Calculated properties

At the DFT-PBEsol level, a Te dopant on a Br site (1-fold site) in MgInBr3 (Pnma, No. 62) (with 4.17% tellurium) (remark: doubtful: the moment doesn't fit the electron count, so bands are partly filled on this k-mesh) shows a total magnetic moment per cell of 0.668 μ_B and a largest atomic spin magnetic moment of 0.159 μ_B.
According to DFT (LDA), a P dopant on a Te site (site 1 of 2) in CsRbAg2ZrTe4 (P2, No. 3) (1 of 16 replaced) (remark: doubtful: the moment doesn't fit the electron count, so bands are partly filled on this k-mesh) has a total magnetic moment per cell of 0.754 μ_B and a largest atomic spin magnetic moment of 0.387 μ_B.
At the r2SCAN+rVV10 level, a neutral F self-interstitial in SrTiF5 (C2/c, No. 15) (supercell size: 28 atoms) shows a total magnetic moment per cell of 3 μ_B and a largest atomic spin magnetic moment of 0.693 μ_B.
At the DFT-PBEsol level, a La dopant on a Ti site in ilmenite-type nickel(II) titanate (1 of 8 replaced) (remark: not the ground state) shows a total magnetic moment per cell of 15 μ_B and a largest atomic spin magnetic moment of 1.464 μ_B.
According to r2SCAN+rVV10, a neutral Na vacancy (site 1 of 4) in Na4CoO4 (P-1) (36-atom cell) (remark: not the ground state) has a total magnetic moment per cell of 19 μ_B and a largest atomic spin magnetic moment of 3.063 μ_B.
At the DFT-r2SCAN level, a N dopant on an O site in KRhO2 (R-3m, No. 166) (with 12.5% nitrogen) shows a total magnetic moment per cell of 1 μ_B and a largest atomic spin magnetic moment of 0.304 μ_B.
According to DFT-r2SCAN, a Nb dopant on a Ti site in K2TiBr4I2 (C2/m, No. 12) (1 of 4 replaced) has a total magnetic moment per cell of 1 μ_B and a largest atomic spin magnetic moment of 0.759 μ_B.
According to r2SCAN+rVV10, a Cd dopant on a Nb site in rhombohedral potassium niobate (R3m, No. 160) (1 of 7 replaced) has a total magnetic moment per cell of 3 μ_B and a largest atomic spin magnetic moment of 0.618 μ_B.
According to TM, a Te dopant on a P site (6-fold site) in potassium monophosphide (P212121, No. 19) (1 of 16 replaced) has a total magnetic moment per cell of 1 μ_B and a largest atomic spin magnetic moment of 0.212 μ_B.
At the DFT-PBEsol level, a W dopant on a vanadium site in Rb2AgVSe4 (Fddd, No. 70) (1 of 4 replaced) shows a total magnetic moment per cell of 1 μ_B and a largest atomic spin magnetic moment of 0.306 μ_B.
According to DFT-PBEsol, Cr substituting for V (site 3 of 3) in Ba2V3O9 (P21) (1 in 6) has a total magnetic moment per cell of 3 μ_B.
At the r2SCAN+rVV10 level, a Sb dopant on a Pt site (site 1 of 2) in TiSn2Pt2Se10 (P3m1, No. 156) (1 of 6 replaced) (remark: doubtful) shows a total magnetic moment per cell of 0.440 μ_B and a largest atomic spin magnetic moment of 0.043 μ_B.
According to optPBE-vdW, Al substituting for Zn in Y2NiZnO6 (R-3) (1 in 4) has a total magnetic moment per cell of 1 μ_B and a largest atomic spin magnetic moment of 0.255 μ_B.
According to DFT (LDA), neutral H in an interstitial position in RbScS2O8 (P-3, No. 147) (supercell size: 36 atoms) has a total magnetic moment per cell of 1 μ_B and a largest atomic spin magnetic moment of 0.766 μ_B.
According to PBEsol+U, a Fe dopant on a Si site in Mg2GeSiN4 (Pmn21, No. 31) (1 of 4 replaced) has a total magnetic moment per cell of 4 μ_B and a largest atomic spin magnetic moment of 3.719 μ_B.
At the DFT (LDA) level, a neutral Pb-on-I antisite (site 1 of 3) in Pb4AsI5 (P-1) (30-atom cell) (remark: doubtful) shows a total magnetic moment per cell of 0.495 μ_B and a largest atomic spin magnetic moment of 0.278 μ_B.
According to DFT-r2SCAN, a K dopant on a Sr site in strontium metavanadate (C2/m, No. 12) (1 of 6 replaced) has a total magnetic moment per cell of 1 μ_B and a largest atomic spin magnetic moment of 0.201 μ_B.
According to r2SCAN+rVV10, a neutral H interstitial in SrCoO6At (P312) (27-atom cell) has a total magnetic moment per cell of 1 μ_B and a largest atomic spin magnetic moment of 0.704 μ_B.
According to DFT-PBEsol, a neutral In vacancy in InAl3P3Sb (R3m, No. 160) (supercell size: 32 atoms) (remark: doubtful: the moment doesn't fit the electron count, so bands are partly filled on this k-mesh) has a total magnetic moment per cell of 0.757 μ_B and a largest atomic spin magnetic moment of 0.142 μ_B.
At the OFR2 level, Ru substituting for Ge in ilmenite-type MgGeO3 (R-3) (12.5% Ru) shows a total magnetic moment per cell of 2 μ_B and a largest atomic spin magnetic moment of 1.473 μ_B.
At the DFT-r2SCAN level, a Ni dopant on a W site in tetragonal tungsten(VI) oxide (P4/ncc, No. 130) (with 12.5% nickel) shows a total magnetic moment per cell of 2 μ_B.
At the r2SCAN+rVV10 level, Fe substituting for Mn in Y2ZnMnO6 (C2/m) (1 in 4) shows a total magnetic moment per cell of 13 μ_B and a largest atomic spin magnetic moment of 3.287 μ_B.
According to r2SCAN+rVV10, In substituting for Ni in Ni2GeO4 (Fd-3m) (1 in 8) (remark: doubtful: the moment doesn't fit the electron count, so bands are partly filled on this k-mesh) has a total magnetic moment per cell of 13.29 μ_B and a largest atomic spin magnetic moment of 1.663 μ_B.
According to DFT-r2SCAN, a neutral Cr vacancy in HgCrF6 (R-3, No. 148) (supercell size: 32 atoms) has a total magnetic moment per cell of 2 μ_B and a largest atomic spin magnetic moment of 0.958 μ_B.